crystal & space group & case & method & result \\
\hline
Ti3Ni2Si3 & Cmcm & - & DFT-r2SCAN & density of states within about 0.4 eV of the Fermi level 0.607 states/eV per atom \\
MgRhNiIn & F-43m & - & DFT-r2SCAN & lattice constant a 6.219 Å; density 8.306 g/cm³; mean distance to the nearest neighbour 2.693 Å; shortest distance between two atoms 2.693 Å \\
As$_2$O$_3$ & - & atomically thin sheet & DFT-r2SCAN & electron affinity 2.12 eV \\
ScHfSn & P4/nmm & (100) surface, 12.5 Å film & PET-OMat-S (machine-learned potential) & surface energy 1.46 J/m² \\